First-principles data

crystal & symmetry & case & method & surface energy σ [J/m2] \\
\hline
AgInTeS(011) surface & I2$_{1}$2$_{1}$2$_{1}$ & - & r2SCAN & 0.28 \\
chalcopyrite cadmium germanium diphosphide(100) surface & I-42d & - & r2SCAN+rVV10 & 0.96 \\
YAl3N4 & Cm & (10-1) surface & r2SCAN & 1.43 \\
Mg2GeS4 & I-4 & (110) surface & r2SCAN & 0.53 \\
HfFeAl(112) surface & Cmcm & - & r2SCAN & 2.26 \\
double perovskite Cs$_{2}$AgAsCl$_{6}$(100) surface & Fm-3m & - & r2SCAN+rVV10 & 0.31 \\
Nb5AlSn2 & I4/mcm & (100) surface & r2SCAN & 2.00 \\
(11-23) DyFe4Be surface & P6/mmm & - & r2SCAN & 2.11 \\
Ta$_{2}$WOs(331) surface & Fm-3m & - & r2SCAN & 3.52 \\
Li2Ca2Cu15 & R-3m & (12-32) surface & r2SCAN & 1.30 \\
Gd$_{2}$Fe$_{12}$P$_{7}$(20-1) surface & Pm & - & r2SCAN & 1.69 \\
RbAg2AsS4 & I-42m & (001) surface & r2SCAN+rVV10 & 0.34 \\
Ba$_{8}$CuIn$_{2}$(010) surface & C2/m & - & r2SCAN+rVV10 & 0.50 \\
Nb3Mo3AlSn & R3 & (2-1-13) surface & r2SCAN & 2.48 \\
Y$_{6}$FeSb$_{2}$(11-20) surface & P-62m & - & r2SCAN+rVV10 & 1.09 \\
inverse spinel NiFe2O4 & Imma & (013) surface & r2SCAN+U & 1.61 \\
Ta$_{3}$Ni$_{7}$(1-10) surface & P-1 & treated as non-magnetic & r2SCAN+rVV10 & 2.96 \\
Sc$_{2}$V$_{3}$O$_{8}$(11-1) surface & C2/m & - & r2SCAN & 1.05 \\
YTiN$_{2}$(10-14) surface & R-3m & - & r2SCAN & 1.13 \\
Mo$_{3}$N$_{2}$(10-1) surface & C2/m & - & r2SCAN & 2.18 \\
Bi$_{4}$Al$_{2}$S$_{9}$(01-11) surface & P-3c1 & - & r2SCAN+rVV10 & 0.36 \\
Y10Sn3Sb3 & P-62m & (10-12) surface & r2SCAN & 1.02 \\
SrRh$_{6}$As$_{4}$(11-21) surface & P-6m2 & - & r2SCAN & 1.27 \\
Sn$_{4}$TeS$_{3}$(001) surface & P-1 & - & r2SCAN+rVV10 & 0.24 \\